- HI on acac-precovered Ir(111) (3.1 acac/nm²), 1.61 nm² cell, acac: acetylacetonate: rev-vdW-DF2 (remark: this method missed its lab check on clean surfaces; the layer has a lower arrangement that the search missed; the search may have missed a lower arrangement of the layer) ΔE_ads (negative for stable adsorption) -0.24 eV